Sc2IrZn in #225 was studied in r²SCAN, where its shortest Sc–Ir bond length equals 2.82 Å and its shortest Sc–Zn bond length equals 2.82 Å. Within r²SCAN, Hf3ZrCo2 in #26 is found to have a resistivity × MFP, worst axis of 29.2 ×10⁻¹⁶ Ω m². Al(NH3)2F3 in C2/m was studied in r²SCAN+rVV10, where its energy above the convex hull equals 3 meV atom⁻¹, its cohesive energy of the solid equals 4.10 eV per atom and its mass density equals 2.14 g/cm³. Within r²SCAN, Dy9Sb5O5 in #85 is found to have a resistivity × MFP, worst axis of 146 ×10⁻¹⁶ Ω m². Within r²SCAN, Ca4RhGa3 in #25 is found to have an elastic tensor component C44 of 24.8 GPa, an elastic tensor component C55 of 25.0 GPa and an elastic tensor component C66 of 33.8 GPa. C20H34N6NiO4 in #2 was studied in r²SCAN+rVV10, where its elastic tensor component C11 equals 17.9 GPa, its elastic tensor component C12 equals 8.9 GPa, its elastic tensor component C13 equals 17.2 GPa, its elastic tensor component C22 equals 25.2 GPa, its elastic tensor component C23 equals 10.1 GPa and its elastic tensor component C33 equals 50.6 GPa. Within r²SCAN, MgGa12Al6 in #148 is found to have a first-neighbor distance r(Ga–Ga) of 2.83 Å, a shortest Ga–Al bond length of 2.84 Å and a shortest Mg–Ga bond length of 2.93 Å. Within r²SCAN, cubic Laves phase PrOs2 is found to have a mean Pr Bader volume of 17.6 Å3 and a mean Os Bader volume of 19.7 Å3.